calcite-type AlBO3 (R-3c, no. 167) by PBEsol → me* 0.93 m₀
ZnGeN2 (R-3m, no. 166) by LDA → me* 0.44 m₀
AlB3N4 (Cm, no. 8) by PBEsol → me* 0.47 m₀
SrMg2N2 (P-3m1, no. 164), (0001) biaxial strain, ε = -0.8% by r2SCAN (remark: doubtful) → me* 0.53 m₀